* wurtzite Zn0.67Mg0.33O with Al on 12.5% of the cation sites and compensating vacancies on 6.25% of the cation sites, stress-free, one quasi-random Zn23Mg16Al6O48 cell: r2SCAN+rVV10 mean Z* of O normal to the c axis -1.90 e, mean c-axis Born effective charge of O -1.97 e
* bare AlN(10-10), band of the rock of CH3 bonded to N (the 2nd highest in wavenumber of 4 such; one mode per cell) at the reacting site after the step SiMe3(NMe2) → SiMe3* + NMe2*, cell covering 0.9 square nanometres: rev-vdW-DF2 (remark: the product may have lower forms) vibrational frequency in the harmonic approximation 1114 cm⁻¹
* amorphous indium gallium oxide with an atomic In:Ga ratio of 3:1, In atom (bonded to 6 O; to 5 O without the defect; 2.59 Å from the defect) at interstitial H (charge -1; as a hydroxyl; nearest metals Ga at 2.5 Å, In at 2.6 Å, In at 2.9 Å, Ga at 3.0 Å and In at 3.1 Å): LAK on r2SCAN geometries (remark: such values missed their lab check, which had only other elements; a learned potential made the glass; metals trap two of the electrons, and in HSE06 such forms are almost never as stable as charge +1; the sign means little, as η is near 1) nuclear quadrupole interaction constant C_Q(¹¹⁵In) 113 MHz
* gaseous AlCl(OiPr), name: chloro(isopropoxo)aluminium: r2SCAN-D4//ωB97X-D3(BJ) (remark: not checked against measurements) vertical ionization potential 8.47 eV, adiabatic ionization energy (AIE) including structural rearrangement of the cation 7.11 eV, vertical electron affinity 1.20 eV, adiabatic electron affinity 1.77 eV, negative-ion vertical detachment energy 2.27 eV
* a-In–Ga–Zn–O with cation ratio In:Ga:Zn = 3:2:1, O atom (bonded to 2 In and 2 Zn; 3.45 Å from the defect) at an O vacancy (charge 0; the missing O was bonded to 2 In, 1 Ga and 1 Zn; nearest metals Zn at 1.7 Å, Ga at 1.7 Å, In at 2.6 Å, In at 3.0 Å and In at 3.7 Å): HSE06 on r2SCAN geometries (remark: such values missed their lab check; a learned potential made the glass; the sign means little, as η is near 1) C_Q (e²qQ/h) of ¹⁷O 1.88 MHz
* Si-terminated fluorite CoSi2(111) / 4 atomic planes of bcc Mo(110) / Si-terminated fluorite CoSi2(111) junction, stacking sequence from the bottom, 8:15:8 surface-cell match, coherency strain at most 3%, relative azimuthal rotation of close-packed rows between neighbours 5° then 5°, untwinned leads of identical orientation: RPBE (remark: the same calculation in r2SCAN missed its lab check; an idealized interface) work of adhesion of the interface between Mo and the upper CoSi2 3.06 J m-2
* titanium trialuminide (Al3Ti) in I4/mmm, oxygen atoms inserted at random interstitial positions, tetragonal D022, 12.0 defects for every 100 host lattice sites, static atoms, orientationally averaged: LDA + Kubo-Greenwood on PBEsol geometries (remark: not checked against measurements) residual resistivity ρ0 180 micro-ohm cm, residual resistivity per unit defect concentration 15 μΩ cm per % of sites
* bare Ru(0001) vs. a-Al2O3 (7.2 OH/nm²), initial uptake of (benzene)(1,3-cyclohexadiene)ruthenium with no inhibitor, precursor pressure of 10 Pa: transition-state theory on optB88-vdW//r2SCAN+rVV10 (no better than guessing on published processes) (remark: r2SCAN+rVV10 missed its lab check on sticking probabilities; first steps on ideal surfaces, not a film's selectivity; one patch of a glass that a learned potential made; the limits are for a further step that takes 1 s or no time; the slab has a lower form; this approach missed its lab check on selectivity; uptake on Al2O3 may be too low; uptake on Ru(0001) may be too high) minimum log10 ratio of the uptake rate on Ru(0001) to that on Al2O3 at 150 °C 4.5, minimum log10 ratio of the uptake rate on Ru(0001) to that on Al2O3 at 250 °C 4.9, minimum log10 ratio of the uptake rate on Ru(0001) to that on Al2O3 at 350 °C 5.1, orders of magnitude by which uptake on Ru(0001) is faster than on Al2O3 at 150 °C, upper limit 8.6, orders of magnitude by which uptake on Ru(0001) is faster than on Al2O3 at 250 °C, upper limit 10.6, orders of magnitude by which uptake on Ru(0001) is faster than on Al2O3 at 350 °C, upper limit 12.0
* β-silicon carbide, cadmium dopant on a carbon site, optimal growth conditions for doping, Cd at 0 eV and C at -0.59 eV on a chemical-potential scale where the pure elements are 0: r2SCAN with HSE06 band edges (remark: not converged with the cell's size; not checked against measurements) formation energy at the VBM for charge state 0 9.36 eV, formation energy at the VBM for charge state -1 12.05 eV
* TiCpCl3 adsorbed on Si-terminated TiSi(210) (axes b < c < a): detailed balance with unit sticking on r2SCAN+rVV10//rev-vdW-DF2 (remark: the same calculation in rev-vdW-DF2 missed its lab check on binding energies) desorption rate constant at 200 °C, log10(k/s⁻¹) -3.1, desorption rate constant at 300 °C, log10(k/s⁻¹) 0.6, desorption rate constant at 400 °C, log10(k/s⁻¹) 3.1
* Zn at the Σ11 (113)[1-10] symmetric tilt grain boundary in fcc Rh, one solute atom per 0.84 nm²: r²SCAN (remark: not checked against measurements) segregation energy to the free surface, referenced to a substitutional solute in bulk Rh, without solute migration to another surface site after cleavage (negative favours segregation) -0.67 eV
* V_O near the interface of Al2O3 with cation-terminated In0.5Ga0.5As(001), 4.5 Å into the amorphous Al2O3 from interface 2, the lower cation-terminated (001) face of In0.5Ga0.5As against Al2O3, at a site bonded to 3 Al: HSE (remark: one site in one model; a lower structure may be missing; this method missed its lab check) effective correlation energy U for defect charge q = +1 -0.03 eV